Calculated properties

[scalar-relativistic r2SCAN] isolated neutral K–W diatomic system, lowest electronic state found, relative to the separate atoms (remark: not checked against measurements; lacks spin-orbit coupling, which matters here): interaction energy (1.6 Å apart) = 12.77 eV, interaction energy (1.8 Å apart) = 5.876 eV, interaction energy (2 Å apart) = 2.690 eV, interaction energy (2.2 Å apart) = 1.097 eV, interaction energy (2.4 Å apart) = 0.182 eV, interaction energy (2.6 Å apart) = -0.368 eV
[RPBE//rev-vdW-DF2] the reaction cyclo[CH(SiCl)CHCHCHCH]* → cyclo[CH(Si)CHCHCHCH]* + Cl* on Si-terminated NbSi2(10-12) (remark: not checked against measurements): reaction energy (each species adsorbed separately) = -0.66 eV
[RPBE ΔSCF on r2SCAN+rVV10 geometries] adsorbate-free Rh(111), surface Rh atom (bonded to 9 Rh, and to Co of the adsorbate; level with the adsorbate-free surface's top heavy atom) beside intact adsorbed CoCp(CO)2, coverage 1.01 per nm² (remark: its lab check passed, but had no case like this; at best metastable, as a reacted form is lower): core-level Rh 3d5/2 binding energy (from the Fermi level, calibrated to one measured line) = 306.89 eV, core-level Rh 3d5/2 binding-energy shift (relative to the substrate's own line) = -0.33 eV
[CCSD(T)//ωB97X-D3(BJ)] the gas-phase ion-pair formation e⁻ + SiH3(OAc) → SiH3⁺ + OAc⁻ + e⁻ (remark: not checked against measurements): thermochemical threshold energy at 0 K = 9.76 eV
[RPBE at r2SCAN's lattice] 4H-silicon carbide, N_i, 4H polytype, charge 0, Cs symmetry, local vibrational mode: the highest of 4, mainly a stretch of C-N: harmonic wavenumber = 1312 cm-1
[PBE0-D3(BJ)//ωB97X-D3(BJ)] the gas-phase dissociative ionization e⁻ + MoF5(OH) → MoF5⁺ + OH + 2 e⁻ (remark: not checked against measurements): thermochemical threshold energy at 0 K = 12.80 eV
[DFT-LDA] rutile-phase TiO2, (101) film at +2% biaxial strain, space group P1, the ideal rutile cell's axes, single domain at 0 K and fixed strain (remark: the same calculation in r2SCAN+rVV10 missed its lab check; its symmetry isn't settled; undoped rutile TiO2 comes out much too soft): lowest principal static permittivity = 176, middle principal static permittivity = 262, highest principal static permittivity = 900
[HISS] interstitial O in amorphous In-Ga-Zn oxide (In:Ga:Zn = 1:1:2), at a site where it rests at charge 0 as a peroxide ion, with O bonded to Ga at 1.96 Å, Zn at 2.06 Å, and O bonded to Ga at 1.88 Å, Zn at 1.93 Å (remark: a learned potential made the glass; not checked against measurements, and a related check on crystals missed; a single hole may be bound too weakly; one site in one model): effective correlation energy U = -0.90 eV
[optB88-vdW//rev-vdW-DF2] loss of one H atom from adsorbed SiH4 to the Mo(110) surface, leaving SiH3* and H*, at a bromine precoverage of 3.6 atoms per nm², 1.12 nm² cell (remark: not checked against measurements; an adsorbed state may be short-lived; it may split as it lands): reaction energy (each species adsorbed separately) = -0.48 eV
[DD-PBE0 on HSE06 geometries] silicon, Te_Si, charge +1, spin 1/2, about Td symmetry, nucleus: Si with 4 Si at 2.35 to 2.36 Å, 5.76 Å from the atom with the most spin, mean of 12 alike (remark: probably depends on the cell's size; sensitive to the k-mesh): net spin on the atom (in its Voronoi cell) = 0.005 electrons
[HSE06 on r2SCAN+rVV10 geometries] Ruddlesden-Popper form of Ca3Hf2O7, (001) film at +2% biaxial strain, space group Cmc21 (remark: not checked against measurements): calculated band gap = 6.02 eV
[PBEsol ΔSCF on r2SCAN geometries] amorphous Al2O3 between TaN(001) electrodes with 4.8 more O per nm², Al atom (bonded to 4 O at 1.75 to 1.79 Å; 5.0 Å into the amorphous Al2O3 from the electrode's outer plane) in a stack (remark: atoms' shifts narrowly missed their lab check; one small model of the interface; the stack has a lower, rebuilt form; the oxide's binding energies are probably too high): core-level Al 2p binding energy (from the Fermi level, calibrated to one measured line) = 75.51 eV